HfIr6Sn (space group Amm2) by PET-MAD-S 1.6 (machine-learned potential) → formation energy -0.42 eV/atom
Ga2AlAs3 (space group #36), Cmc21 order with 44% unlike pairs by r2SCAN → formation energy -0.50 eV/atom
ordered LuTe0.5S0.5 (space group #160) by PBEsol → formation energy -1.61 eV/atom
Ta4Ni (space group I4/m) by SevenNet-0 (machine-learned potential) (remark: doubtful: it relaxed to a cell whose proportions differ from the given one's by over 8%) → formation energy -0.12 eV/atom
CrPt12 (space group Im-3) by PBEsol (remark: not the ground state) → formation energy 0.01 eV/atom
FePt2Pd6 (space group C2/m) by r2SCAN → formation energy -0.11 eV/atom
HfAlGe (space group Cmcm) by LDA → formation energy -0.51 eV/atom
Ti3CrC4 (space group #166) by LDA (remark: doubtful: it includes the strain energy of another functional's geometry) → formation energy -0.66 eV/atom
MoAu7 (space group #187) by PBEsol → formation energy 0.20 eV/atom
Y2Pt3PdGa2 (space group P3m1) by PBEsol → formation energy -1.02 eV/atom
AlTi2BiO6 (space group #107) by PBEsol (remark: doubtful) → formation energy -2.50 eV/atom
Co3AuIn5Sn3 (space group #8) by r2SCAN → formation energy 0.00 eV/atom